According to r²SCAN+U+rVV10, CuRb$_{2}$Br$_{2}$Cl$_{2}$ (space group Cmce) has a Cl 3p electron count per atom (filled states) of 5.6 and an occupied Cl 3p band centre relative to the VBM of -2.02 eV. At the r²SCAN+rVV10 level, C$_{10}$H$_{21}$NO$_{7}$Zn (space group P$\bar{1}$) shows a N 2p electron count per atom (filled states) of 3.5, an occupied N 2p band centre relative to the VBM of -4.48 eV, a H 1s electron count per atom (filled states) of 0.6, an occupied H 1s band centre relative to the VBM of -4.96 eV, a Zn 3d electron count per atom (filled states) of 10 and an occupied Zn 3d band centre relative to the VBM of -4.15 eV. According to r2SCAN, PaGeO$_{4}$Br (space group C2/m) has a Ge 4p electron count per atom (filled states) of 0.9, an occupied Ge 4p band centre relative to the VBM of -5.11 eV, an O 2p electron count per atom (filled states) of 4.7, an occupied O 2p band centre relative to the VBM of -3.42 eV, a Br 4p electron count per atom (filled states) of 5.2 and an occupied Br 4p band centre relative to the VBM of -1.39 eV. According to r²SCAN+rVV10, Fr2MnTe2S6 (space group P-3c1) has a Mn 3d electron count per atom (filled states) of 5.3, an occupied Mn 3d band centre relative to the VBM of -2.60 eV, a Te 5s electron count per atom (filled states) of 1.8, an occupied Te 5s band centre relative to the VBM of -12.60 eV, a Te 5p electron count per atom (filled states) of 3.2 and a S 3p electron count per atom (filled states) of 4.8. According to r²SCAN+rVV10, Ag5BiTe4 (space group Pmmn) has an Ag 4d electron count per atom (filled states) of 9.9, an occupied Ag 4d band centre relative to the VBM of -4.52 eV, a Bi 6s electron count per atom (filled states) of 2.0, an occupied Bi 6s band centre relative to the VBM of -11.15 eV, a Bi 6p electron count per atom (filled states) of 2.6 and a Te 5s electron count per atom (filled states) of 1.9. According to r²SCAN+rVV10, Cd(OH)2 (space group P-3m1) has a Cd 4d electron count per atom (filled states) of 9.9, an occupied Cd 4d band centre relative to the VBM of -5.95 eV, an O 2p electron count per atom (filled states) of 5.2, an occupied O 2p band centre relative to the VBM of -2.85 eV, a H 1s electron count per atom (filled states) of 0.3 and an occupied H 1s band centre relative to the VBM of -5.61 eV. At the r²SCAN+rVV10 level, C$_{10}$H$_{12}$ClNO$_{3}$S (space group P$\bar{1}$) shows a C 2p electron count per atom (filled states) of 2.9, an occupied C 2p band centre relative to the VBM of -4.18 eV, a H 1s electron count per atom (filled states) of 0.7, an occupied H 1s band centre relative to the VBM of -4.97 eV, an O 2p electron count per atom (filled states) of 4.7 and an occupied O 2p band centre relative to the VBM of -3.21 eV. At the r2SCAN level, Sr$_{2}$Pd$_{4}$Ge$_{3}$Bi (space group P$\bar{4}$m2) shows a Pd 4d electron count per atom (filled states) of 9.4, a centroid of the occupied Pd 4d PDOS (E$_{F}$ = 0) of -3.35 eV, a Ge 4s electron count per atom (filled states) of 1.6, a centroid of the occupied Ge 4s PDOS (E$_{F}$ = 0) of -8.62 eV, a Ge 4p electron count per atom (filled states) of 3.0 and a centroid of the occupied Ge 4p PDOS (E$_{F}$ = 0) of -3.00 eV. According to r²SCAN+U, WMn$_{2}$Sr$_{3}$O$_{9}$ (space group P$\bar{3}$m1) has a Mn 3d electron count per atom (filled states) of 4.9, a centroid of the occupied Mn 3d PDOS (E$_{F}$ = 0) of -4.10 eV, a W 5d electron count per atom (filled states) of 3.0, a centroid of the occupied W 5d PDOS (E$_{F}$ = 0) of -6.39 eV, an O 2p electron count per atom (filled states) of 5.1 and a centroid of the occupied O 2p PDOS (E$_{F}$ = 0) of -4.08 eV. According to r2SCAN, In$_{5}$Ir$_{3}$Ca$_{2}$ (space group Cmc2$_{1}$) has an Ir 5d electron count per atom (filled states) of 8.3, a centroid of the occupied Ir 5d PDOS (E$_{F}$ = 0) of -2.14 eV, an In 5s electron count per atom (filled states) of 1.2, a centroid of the occupied In 5s PDOS (E$_{F}$ = 0) of -5.79 eV, an In 5p electron count per atom (filled states) of 2.1 and a centroid of the occupied In 5p PDOS (E$_{F}$ = 0) of -3.16 eV. At the r2SCAN level, Al$_{2}$CdSeS$_{3}$ (space group P1) shows a Cd 4d electron count per atom (filled states) of 10, an occupied Cd 4d band centre relative to the VBM of -7.45 eV, an Al 3p electron count per atom (filled states) of 1.6, a Se 4p electron count per atom (filled states) of 4.8, an occupied Se 4p band centre relative to the VBM of -1.56 eV and a S 3p electron count per atom (filled states) of 4.9. According to r2SCAN, Al$_{3}$RhRu$_{2}$ (space group P4/mmm) has a Ru 4d electron count per atom (filled states) of 7.6, a centroid of the occupied Ru 4d PDOS (E$_{F}$ = 0) of -2.11 eV, a Rh 4d electron count per atom (filled states) of 8.5, a centroid of the occupied Rh 4d PDOS (E$_{F}$ = 0) of -2.83 eV, an Al 3p electron count per atom (filled states) of 2.0 and a centroid of the occupied Al 3p PDOS (E$_{F}$ = 0) of -3.83 eV.